{"compound": "KNaNb2O6", "space_group": "R3m", "method": "PBE", "remark": "doubtful", "hole mass (harmonic mean over directions) [m_e]": 1.658}
{"compound": "tetragonal ZrGeO4 (zirconium germanate)", "space_group": "P-4m2, no. 115", "system": "at 12 GPa", "method": "LDA", "remark": "doubtful", "hole mass (harmonic mean over directions) [m_e]": 2.117}
{"compound": "rhombohedral InAlPAs", "space_group": "R3m, no. 160", "system": "under biaxial strain of +0.8% in the (11-20) plane", "method": "r2SCAN", "hole mass (harmonic mean over directions) [m_e]": 0.211}
{"compound": "SnZnO2", "space_group": "P4mm", "system": "at 0.5 GPa", "method": "PBE+D3(BJ)", "remark": "doubtful", "hole mass (harmonic mean over directions) [m_e]": 0.983}
{"compound": "A-type lanthana", "system": "under biaxial strain of +0.8% in the (0001) plane", "method": "r2SCAN", "remark": "doubtful", "hole mass (harmonic mean over directions) [m_e]": 1.866}
{"compound": "tetragonal SnTiPb2O6", "space_group": "P4/mmm, no. 123", "method": "PBEsol", "hole mass (harmonic mean over directions) [m_e]": 0.471}
{"compound": "tetragonal Ca2BaPAs", "space_group": "P4mm, no. 99", "method": "r2SCAN", "remark": "doubtful", "hole mass (harmonic mean over directions) [m_e]": 1.588}
{"compound": "cubic LAO", "space_group": "Pm-3m, no. 221", "method": "WC", "remark": "doubtful", "hole mass (harmonic mean over directions) [m_e]": 0.889}
{"compound": "tetragonal SnSi4Ge5", "space_group": "I-4m2, no. 119", "system": "+3% equibiaxial strain in (001), other strain components zero", "method": "GFN1-xTB (tight binding)", "remark": "doubtful: the gap is so narrow that the bands may be inverted", "hole mass (harmonic mean over directions) [m_e]": 0.113}
{"compound": "tetragonal BiSH", "space_group": "P4/nmm, no. 129", "method": "PBE+D3", "hole mass (harmonic mean over directions) [m_e]": 0.493}
{"compound": "Cs2Sn2Cl3Br3", "space_group": "Pmm2", "method": "PBEsol", "hole mass (harmonic mean over directions) [m_e]": 0.045}
{"compound": "monoclinic W2InCuO8", "space_group": "P2, no. 3", "method": "WC", "remark": "doubtful", "hole mass (harmonic mean over directions) [m_e]": 2.859}
{"compound": "hexagonal InCsO2", "space_group": "P63/mmc, no. 194", "method": "r2SCAN", "hole mass (harmonic mean over directions) [m_e]": 0.995}
{"compound": "trigonal GeSi3", "space_group": "P3m1, no. 156", "system": "under biaxial strain of +2.4% in the (0001) plane", "method": "AM05", "remark": "doubtful: the gap is so narrow that the bands may be inverted", "hole mass (harmonic mean over directions) [m_e]": 0.180}
{"compound": "trigonal AlGaP2", "space_group": "P3m1, no. 156", "system": "ε_[0001] = +0.8%, uniaxial", "method": "r2SCAN", "hole mass (harmonic mean over directions) [m_e]": 0.340}
{"compound": "TiSi4C5", "space_group": "R3m", "method": "PBE", "hole mass (harmonic mean over directions) [m_e]": 0.791}
{"compound": "hexagonal AgK5Se3", "space_group": "P-62m, no. 189", "method": "PBEsol", "remark": "doubtful", "hole mass (harmonic mean over directions) [m_e]": 4.041}
{"compound": "h-boron nitride", "space_group": "P63/mmc, no. 194", "system": "ε_[11-20] = -1%, uniaxial", "method": "PBE", "remark": "doubtful", "hole mass (harmonic mean over directions) [m_e]": 0.944}
{"compound": "PtS", "space_group": "P42/m", "method": "PBE", "remark": "doubtful: the gap is so narrow that the bands may be inverted", "hole mass (harmonic mean over directions) [m_e]": 0.689}
{"compound": "monoclinic AlCdS2Cl", "space_group": "P2/m, no. 10", "system": "with the lattice vectors of CdScS2Cl", "method": "r2SCAN", "remark": "doubtful", "hole mass (harmonic mean over directions) [m_e]": 1.171}
{"compound": "rhombohedral SnMg2GeO6", "space_group": "R3, no. 146", "method": "LDA", "hole mass (harmonic mean over directions) [m_e]": 2.012}
{"compound": "orthorhombic MoWO6", "space_group": "Amm2, no. 38", "system": "at 1.5 GPa", "method": "GLLB-SC", "remark": "doubtful", "hole mass (harmonic mean over directions) [m_e]": 1.635}
{"compound": "monoclinic SnHfZn2O6", "space_group": "P21/c, no. 14", "system": "under biaxial strain of -3% in the (010) plane", "method": "PBEsol", "remark": "doubtful", "hole mass (harmonic mean over directions) [m_e]": 2.098}
{"compound": "cubic Ba2MgTeO6", "space_group": "Fm-3m, no. 225", "method": "r2SCAN", "remark": "doubtful", "hole mass (harmonic mean over directions) [m_e]": 1.288}
{"compound": "y-yttrium pyrosilicate", "method": "r2SCAN", "hole mass (harmonic mean over directions) [m_e]": 4.150}
{"compound": "orthorhombic SnGeN2", "space_group": "Ima2, no. 46", "system": "under biaxial strain of -2.25% in the (001) plane", "method": "LDA", "hole mass (harmonic mean over directions) [m_e]": 0.610}
{"compound": "Li6AsPO8", "space_group": "P23", "method": "PBEsol", "hole mass (harmonic mean over directions) [m_e]": 1.909}
{"compound": "perovskite magnesium metagermanate", "space_group": "Pnma, no. 62", "method": "mBJ", "hole mass (harmonic mean over directions) [m_e]": 1.624}
{"compound": "rhombohedral GaNi2Ti2P", "space_group": "R3m, no. 160", "method": "PBE", "hole mass (harmonic mean over directions) [m_e]": 0.856, "shear modulus (Hill average) [GPa]": 78.56, "Young's modulus (Hill average) [GPa]": 200.0, "elastic constant C11 [GPa]": 256.1, "elastic constant C12 [GPa]": 98.11}
{"compound": "orthorhombic Al2Sc3N5", "space_group": "Immm, no. 71", "method": "r2SCAN", "hole mass (harmonic mean over directions) [m_e]": 0.416}
{"compound": "orthorhombic NbPb2AlO6", "space_group": "Pmm2, no. 25", "system": "with the lattice vectors of ScPb2NbO6", "method": "PBE", "hole mass (harmonic mean over directions) [m_e]": 0.757}
{"compound": "rhombohedral Zn3Mg2O5", "space_group": "R3m, no. 160", "method": "PBEsol", "hole mass (harmonic mean over directions) [m_e]": 0.795}